Relaxed structures from a DFT study of V on Si's site at the Si core of the 30° Shockley partial in SiC (F-43m)

They can include metastable forms and reference structures, such as a clean host or a free molecule. Learned potentials proposed many of the starting structures, and made any amorphous part.

The defect in the dipole's cell (C288Si287V, charge +2, net moment 1 μB), relaxed in r2SCAN:
576
Lattice="16.4965 -15.1155 0.7512 15.6266 15.1155 -0.6638 0 0 12.3218" pbc="T T T"
C 9.607 7.227 -0.273
Si 20.336 5.352 -0.161
C 20.321 7.226 -0.17
Si 11.403 7.847 -0.192
Si 22.09 7.862 -0.226
C 11.419 9.749 -0.176
Si 13.271 2.824 -0.089
Si 18.613 2.833 -0.071
C 13.222 4.71 -0.141
C 18.572 4.714 -0.119
Si 15.002 5.337 -0.12
C 14.985 7.225 -0.134
Si 16.765 7.851 -0.129
C 16.769 9.738 -0.108
Si 13.217 10.367 -0.117
Si 18.548 10.362 -0.126
C 18.567 12.247 -0.076
C 13.257 12.271 -0.053
Si 11.668 0.299 0.043
Si 16.936 0.312 0.039
C 16.854 2.197 -0.049
Si 15.066 12.899 -0.029
C 9.975 -0.364 0.115
Si 9.988 -2.252 0.229
Si 20.633 -2.195 0.188
C 22.518 -5.336 0.321
C 24.314 -2.763 0.339
Si 8.252 -4.814 0.365
Si 24.309 -4.699 0.39
C 8.273 -2.995 0.359
C 6.463 -5.392 0.453
Si 4.706 -2.235 0.545
Si 26.135 -2.214 0.635
C 4.734 -0.338 0.655
Si 3.049 0.319 0.739
C 31.67 -0.318 0.832
Si 29.929 0.34 0.902
C 3.236 2.21 0.911
C 26.271 -0.311 0.986
Si 5.061 2.819 0.973
C 5.098 4.712 1.058
Si 26.534 2.911 1.153
C 26.548 4.768 1.169
Si 6.904 5.314 1.19
Si 8.707 7.863 1.242
C 7.368 -0.503 1.257
C 8.785 2.144 1.317
C 24.762 2.339 1.278
C 10.525 4.7 1.329
Si 22.991 5.393 1.293
C 22.984 7.254 1.298
Si 10.566 2.807 1.385
Si 21.26 2.855 1.413
C 15.903 4.711 1.429
C 21.235 4.731 1.372
Si 12.313 5.331 1.381
Si 17.674 5.341 1.42
C 12.303 7.226 1.362
C 17.656 7.224 1.407
Si 14.091 7.85 1.402
Si 19.43 7.852 1.38
C 14.102 9.746 1.424
C 19.429 9.731 1.397
Si 15.892 10.369 1.441
Si 24.727 0.536 1.495
C 14.181 2.195 1.476
C 19.516 2.205 1.475
Si 15.949 2.826 1.478
C 15.928 12.262 1.499
Si 17.72 12.894 1.49
C 12.526 -0.325 1.621
C 17.85 -0.318 1.593
C 23.119 -0.301 1.556
Si 9.001 0.267 1.571
Si 14.28 0.31 1.586
Si 19.598 0.323 1.568
C 14.403 -12.893 1.691
Si 16.197 -12.264 1.668
C 16.233 -10.378 1.729
Si 18.023 -9.752 1.741
Si 16.221 -4.718 1.74
C 16.175 -2.833 1.691
Si 12.609 -2.209 1.707
Si 17.942 -2.204 1.69
Si 12.698 -9.728 1.778
C 12.692 -7.855 1.795
C 18.033 -7.862 1.765
Si 14.468 -7.227 1.765
Si 19.821 -7.24 1.802
C 14.447 -5.346 1.753
C 19.812 -5.346 1.784
Si 10.888 -4.732 1.815
Si 21.597 -4.718 1.833
C 10.855 -2.853 1.78
C 21.563 -2.821 1.772
Si 7.359 -2.303 1.839
Si 23.339 -2.18 1.809
C 23.414 -7.888 1.92
Si 9.135 -7.244 1.896
C 9.125 -5.38 1.908
C 25.217 -5.334 1.965
Si 5.575 -4.763 2.007
C 5.588 -2.893 2.035
Si 27.022 -4.738 2.105
Si 5.798 0.273 2.111
C 27.059 -2.831 2.173
Si 28.881 -2.219 2.251
C 2.185 -0.326 2.27
Si 0.443 0.32 2.321
C 29.017 -0.318 2.407
Si 27.307 0.354 2.508
C 5.989 2.152 2.503
C 27.383 2.236 2.651
Si 25.661 5.394 2.735
Si 7.818 2.741 2.781
Si 23.871 2.953 2.84
C 7.813 4.662 2.767
C 23.88 4.794 2.821
Si 9.606 5.315 2.842
C 9.607 7.226 2.808
C 13.219 4.707 2.939
Si 20.337 5.355 2.919
C 14.986 7.225 2.945
C 20.323 7.231 2.91
Si 11.402 7.849 2.888
Si 22.092 7.87 2.853
C 11.418 9.752 2.905
C 11.483 2.183 2.968
C 16.856 2.198 3.031
C 22.157 2.231 2.958
Si 13.265 2.818 2.993
Si 18.613 2.834 3.009
C 18.574 4.716 2.96
Si 15 5.336 2.96
Si 16.767 7.852 2.951
C 16.775 9.742 2.971
Si 13.216 10.368 2.966
Si 18.558 10.367 2.954
C 13.255 12.266 3.033
C 18.598 12.259 3.002
C 15.194 -0.32 3.132
C 20.493 -0.311 3.138
Si 11.585 0.301 3.135
Si 16.944 0.313 3.118
Si 22.209 0.352 3.077
Si 15.059 12.896 3.054
C 17.059 -12.902 3.197
Si 18.861 -12.274 3.21
C 13.512 -2.84 3.246
Si 15.272 -2.205 3.219
C 9.791 -0.344 3.216
Si 13.542 -12.249 3.254
C 13.569 -10.37 3.302
C 18.906 -10.383 3.282
Si 20.704 -9.765 3.338
Si 15.353 -9.742 3.28
C 15.356 -7.858 3.301
Si 11.804 -7.23 3.349
Si 17.138 -7.232 3.302
C 11.786 -5.357 3.34
C 17.121 -5.345 3.289
Si 13.553 -4.721 3.294
Si 18.901 -4.721 3.307
C 18.857 -2.832 3.255
Si 9.944 -2.219 3.313
Si 20.627 -2.2 3.274
C 10.032 -7.865 3.409
C 20.721 -7.867 3.356
Si 22.515 -7.247 3.433
C 22.52 -5.333 3.401
C 24.324 -2.758 3.418
C 6.455 -5.374 3.533
Si 8.217 -4.734 3.452
Si 24.313 -4.695 3.471
C 8.179 -2.819 3.451
Si 4.768 -2.243 3.62
Si 26.162 -2.203 3.712
C 4.945 -0.35 3.711
Si 3.148 0.303 3.801
C 31.651 -0.321 3.92
C 26.37 -0.309 4.006
Si 29.913 0.325 3.979
C 3.261 2.198 3.984
Si 5.075 2.808 4.046
Si 24.749 0.531 4.126
C 5.104 4.707 4.13
Si 26.543 2.916 4.224
C 26.549 4.773 4.251
Si 6.907 5.313 4.267
Si 8.707 7.864 4.321
C 8.751 2.125 4.416
C 24.777 2.335 4.352
C 10.517 4.691 4.411
Si 22.987 5.396 4.38
C 12.301 7.221 4.441
C 22.983 7.256 4.376
Si 10.552 2.793 4.473
Si 21.254 2.857 4.501
C 15.903 4.711 4.509
C 21.233 4.732 4.453
Si 12.31 5.326 4.462
Si 17.674 5.341 4.5
C 17.656 7.223 4.488
Si 14.091 7.848 4.482
Si 19.429 7.851 4.461
C 14.104 9.741 4.503
C 19.426 9.729 4.481
Si 15.893 10.367 4.52
C 23.19 -0.278 4.639
Si 14.283 0.309 4.648
C 14.183 2.195 4.553
C 19.51 2.206 4.557
Si 15.95 2.826 4.557
C 15.933 12.26 4.574
Si 17.724 12.895 4.562
Si 16.187 -12.264 4.749
C 12.533 -0.328 4.669
C 17.84 -0.318 4.677
Si 19.585 0.322 4.658
C 14.396 -12.898 4.77
C 16.23 -10.378 4.81
Si 18.02 -9.75 4.822
C 18.032 -7.86 4.846
Si 14.467 -7.226 4.847
C 14.446 -5.345 4.836
Si 16.219 -4.718 4.822
C 10.856 -2.858 4.835
C 16.173 -2.834 4.774
Si 12.61 -2.212 4.774
Si 17.938 -2.204 4.772
Si 8.93 0.26 4.823
Si 12.697 -9.725 4.861
C 12.692 -7.852 4.879
Si 19.821 -7.238 4.883
C 19.814 -5.343 4.865
Si 10.889 -4.735 4.883
Si 21.6 -4.713 4.914
C 21.572 -2.812 4.852
Si 23.356 -2.164 4.89
C 23.415 -7.889 4.999
Si 9.135 -7.245 4.958
C 9.125 -5.383 4.954
C 25.217 -5.333 5.045
Si 5.572 -4.768 5.1
C 5.576 -2.902 5.147
Si 7.337 -2.297 5.101
Si 27.021 -4.734 5.188
C 27.055 -2.828 5.261
Si 28.875 -2.215 5.335
C 2.201 -0.324 5.315
Si 0.455 0.318 5.373
Si 5.722 0.29 5.364
C 28.991 -0.314 5.495
Si 27.255 0.355 5.595
C 5.956 2.176 5.602
C 7.34 -0.491 5.68
C 27.377 2.236 5.729
C 7.807 4.67 5.848
Si 25.656 5.397 5.814
Si 7.798 2.756 5.871
Si 23.878 2.919 5.917
C 23.881 4.779 5.896
Si 9.604 5.316 5.923
C 9.607 7.226 5.887
Si 22.089 7.863 5.934
C 11.5 2.184 6.046
C 22.156 2.228 6.033
C 13.223 4.71 6.019
C 18.571 4.715 6.042
Si 15.002 5.337 6.041
Si 20.335 5.352 6.001
C 14.985 7.225 6.027
C 20.321 7.227 5.991
Si 11.403 7.846 5.967
Si 16.765 7.85 6.032
C 11.422 9.746 5.981
Si 13.219 10.366 6.044
Si 18.548 10.362 6.035
Si 22.242 0.352 6.145
C 16.853 2.197 6.113
Si 13.272 2.824 6.072
Si 18.611 2.833 6.091
C 16.769 9.737 6.053
C 18.567 12.247 6.085
C 13.265 12.263 6.108
Si 15.069 12.896 6.131
C 15.176 -0.32 6.216
C 20.505 -0.306 6.203
Si 11.668 0.299 6.204
Si 16.934 0.312 6.2
C 17.064 -12.904 6.27
Si 13.536 -12.255 6.332
Si 18.865 -12.275 6.283
C 13.501 -2.835 6.328
C 18.858 -2.831 6.333
Si 15.264 -2.204 6.3
C 9.975 -0.364 6.276
C 13.568 -10.373 6.383
C 18.907 -10.384 6.356
Si 20.706 -9.77 6.415
Si 15.351 -9.744 6.36
C 15.356 -7.859 6.382
C 20.722 -7.87 6.435
Si 11.799 -7.226 6.43
Si 17.138 -7.233 6.383
C 11.777 -5.35 6.422
C 17.122 -5.346 6.37
Si 13.547 -4.718 6.375
Si 18.901 -4.72 6.387
Si 9.988 -2.252 6.39
Si 20.627 -2.194 6.35
C 10.023 -7.852 6.491
Si 22.515 -7.249 6.512
C 22.518 -5.336 6.482
Si 8.252 -4.814 6.526
C 8.273 -2.995 6.52
C 24.319 -2.763 6.499
C 6.462 -5.392 6.613
Si 24.311 -4.695 6.55
Si 4.707 -2.235 6.705
Si 26.146 -2.186 6.795
C 4.736 -0.339 6.815
Si 3.051 0.319 6.898
C 31.681 -0.321 6.99
Si 29.936 0.322 7.037
C 26.302 -0.286 7.09
C 3.237 2.21 7.071
Si 5.061 2.818 7.133
C 5.098 4.712 7.218
Si 26.526 2.907 7.296
C 26.546 4.769 7.329
C 7.368 -0.503 7.418
C 24.756 2.344 7.43
Si 6.904 5.313 7.351
Si 8.707 7.862 7.401
C 8.785 2.143 7.478
Si 10.566 2.807 7.546
C 10.525 4.7 7.49
C 21.235 4.731 7.533
Si 12.313 5.331 7.542
Si 22.99 5.395 7.455
C 12.303 7.225 7.522
C 22.984 7.256 7.458
Si 19.43 7.853 7.541
C 14.181 2.195 7.637
C 19.515 2.205 7.637
Si 15.949 2.826 7.64
Si 21.261 2.854 7.578
C 15.903 4.711 7.59
Si 17.674 5.341 7.582
C 17.656 7.224 7.569
Si 14.091 7.849 7.563
C 14.103 9.744 7.586
C 19.429 9.731 7.558
Si 15.892 10.368 7.603
C 23.106 -0.305 7.689
Si 9.001 0.267 7.732
Si 14.28 0.31 7.748
Si 19.595 0.322 7.729
Si 24.744 0.529 7.748
C 15.93 12.26 7.661
Si 17.722 12.894 7.651
C 14.402 -12.901 7.846
Si 16.192 -12.267 7.826
C 12.526 -0.325 7.782
C 17.847 -0.318 7.754
C 16.232 -10.38 7.888
Si 18.021 -9.753 7.901
Si 12.694 -9.728 7.937
C 18.032 -7.864 7.926
Si 14.467 -7.227 7.925
C 14.447 -5.346 7.914
C 19.811 -5.347 7.944
Si 16.22 -4.718 7.901
C 10.855 -2.853 7.942
C 16.174 -2.834 7.852
C 21.558 -2.824 7.931
Si 12.609 -2.209 7.868
Si 17.94 -2.204 7.851
C 12.691 -7.854 7.957
Si 19.82 -7.241 7.962
Si 10.888 -4.732 7.977
Si 21.595 -4.718 7.993
Si 7.359 -2.304 8
Si 23.331 -2.17 7.955
C 23.414 -7.889 8.081
Si 9.135 -7.243 8.058
C 9.124 -5.379 8.07
C 25.218 -5.336 8.124
Si 5.575 -4.763 8.169
C 5.588 -2.893 8.196
Si 27.025 -4.744 8.259
C 27.065 -2.845 8.323
Si 5.798 0.273 8.272
Si 28.886 -2.224 8.404
C 2.19 -0.326 8.431
Si 0.451 0.319 8.473
C 29.037 -0.325 8.555
Si 27.322 0.334 8.623
C 5.989 2.152 8.664
C 27.383 2.224 8.798
Si 7.817 2.741 8.941
C 7.813 4.661 8.928
Si 25.662 5.394 8.891
Si 23.883 2.957 8.993
C 23.879 4.801 8.981
Si 9.606 5.314 9.002
C 9.607 7.225 8.969
Si 11.402 7.846 9.049
Si 22.093 7.87 9.015
C 11.483 2.183 9.129
C 22.165 2.227 9.117
C 13.219 4.707 9.1
C 18.574 4.716 9.122
Si 15 5.335 9.122
Si 20.338 5.354 9.08
C 14.985 7.225 9.107
C 20.323 7.231 9.071
Si 16.767 7.852 9.113
C 11.417 9.749 9.065
C 16.775 9.742 9.133
Si 13.215 10.365 9.127
Si 18.558 10.368 9.116
Si 22.217 0.339 9.226
C 16.857 2.198 9.193
Si 13.265 2.818 9.155
Si 18.615 2.834 9.17
C 13.254 12.267 9.193
C 18.598 12.259 9.164
Si 15.062 12.897 9.214
C 15.194 -0.32 9.295
C 20.492 -0.311 9.297
Si 11.585 0.301 9.296
Si 16.945 0.313 9.28
C 17.061 -12.903 9.355
Si 13.539 -12.254 9.403
Si 18.862 -12.274 9.369
C 18.906 -10.384 9.442
Si 15.353 -9.743 9.438
C 17.121 -5.346 9.45
C 13.512 -2.84 9.408
C 18.856 -2.832 9.415
Si 15.272 -2.205 9.38
Si 20.626 -2.199 9.433
C 9.791 -0.344 9.377
C 13.569 -10.373 9.46
Si 20.704 -9.766 9.499
C 15.355 -7.859 9.461
C 20.72 -7.867 9.516
Si 11.804 -7.23 9.509
Si 17.138 -7.233 9.462
C 11.786 -5.356 9.502
Si 13.553 -4.72 9.455
Si 18.901 -4.721 9.468
Si 9.944 -2.219 9.475
C 10.033 -7.864 9.571
Si 22.514 -7.248 9.593
C 22.518 -5.335 9.561
Si 8.217 -4.733 9.613
Si 24.31 -4.699 9.627
C 8.179 -2.818 9.612
C 24.321 -2.762 9.572
C 6.455 -5.374 9.695
Si 4.768 -2.243 9.782
Si 26.159 -2.237 9.846
C 4.946 -0.35 9.873
Si 3.149 0.303 9.963
C 26.411 -0.365 10.126
C 31.663 -0.321 10.076
Si 29.933 0.33 10.108
C 3.26 2.198 10.145
Si 24.77 0.532 10.168
Si 5.075 2.808 10.207
C 5.104 4.707 10.291
Si 26.54 2.911 10.362
C 26.556 4.771 10.409
Si 6.906 5.312 10.428
C 24.788 2.344 10.514
Si 22.99 5.396 10.539
C 22.984 7.256 10.539
Si 8.706 7.861 10.482
C 8.751 2.125 10.577
Si 10.552 2.793 10.634
C 10.517 4.691 10.573
C 21.235 4.731 10.614
Si 12.309 5.326 10.623
C 12.301 7.222 10.603
C 17.656 7.223 10.649
Si 14.09 7.847 10.643
Si 19.429 7.851 10.622
C 19.427 9.729 10.642
C 14.183 2.195 10.715
C 19.515 2.205 10.718
Si 15.95 2.826 10.718
Si 21.262 2.855 10.656
C 15.903 4.711 10.67
Si 17.675 5.341 10.661
C 14.103 9.742 10.665
Si 15.893 10.368 10.682
C 15.931 12.261 10.737
Si 17.724 12.896 10.724
C 12.534 -0.328 10.83
C 17.845 -0.318 10.841
C 23.207 -0.274 10.792
Si 14.284 0.309 10.81
Si 19.591 0.322 10.817
C 14.4 -12.897 10.926
Si 16.193 -12.263 10.907
C 16.174 -2.833 10.936
Si 12.61 -2.212 10.935
Si 17.94 -2.204 10.933
C 16.231 -10.377 10.969
Si 12.701 -9.726 11.017
Si 18.021 -9.749 10.982
C 12.694 -7.852 11.039
C 18.033 -7.86 11.006
Si 14.469 -7.226 11.007
Si 19.821 -7.237 11.043
C 14.447 -5.345 10.997
C 19.815 -5.342 11.025
Si 10.889 -4.735 11.043
Si 16.22 -4.718 10.983
C 10.856 -2.858 10.997
C 21.575 -2.812 11.011
Si 23.357 -2.155 11.041
Si 8.929 0.26 10.984
Si 9.136 -7.245 11.119
C 9.126 -5.383 11.115
Si 21.601 -4.712 11.073
C 23.415 -7.89 11.159
C 25.214 -5.335 11.205
Si 5.572 -4.768 11.261
Si 27.019 -4.746 11.349
C 5.576 -2.902 11.309
Si 7.336 -2.297 11.262
C 27.048 -2.835 11.419
Si 28.869 -2.23 11.489
C 2.199 -0.323 11.478
Si 0.454 0.32 11.535
Si 5.721 0.29 11.526
C 29.026 -0.312 11.644
V 27.218 0.309 11.736
C 7.34 -0.491 11.842
C 5.956 2.176 11.763
C 27.387 2.246 11.894
Si 7.798 2.756 12.033
C 7.807 4.67 12.01
Si 25.66 5.395 11.971
Si 23.89 2.919 12.063
C 23.886 4.777 12.059
Si 9.604 5.316 12.084
C 11.5 2.184 12.207
C 22.166 2.231 12.194
Si 22.255 0.358 12.287
C 17.063 -12.902 12.431
Si 18.866 -12.274 12.445
C 15.178 -0.319 12.377
C 20.518 -0.306 12.368
Si 13.557 -12.251 12.491
C 13.572 -10.372 12.542
C 18.908 -10.384 12.517
Si 15.357 -9.741 12.52
C 15.357 -7.858 12.542
Si 17.14 -7.232 12.543
C 17.124 -5.345 12.531
Si 13.548 -4.718 12.536
Si 18.903 -4.719 12.548
C 13.502 -2.835 12.489
C 18.862 -2.829 12.494
Si 15.265 -2.204 12.461
Si 20.706 -9.769 12.576
C 20.722 -7.87 12.596
Si 11.8 -7.226 12.59
C 11.777 -5.35 12.583
C 10.025 -7.854 12.651
Si 22.515 -7.249 12.673
